CrMoV₂ (110) surface [Fm3̄m, no. 225], slab thickness = 6.3 Å; MS0; E_vac − E_F: 4.76 eV
Ir₅Ti₄Sc (110) surface [P4/mmm, no. 123], slab thickness = 8.3 Å; HSEsol; E_vac − E_F: 4.51 eV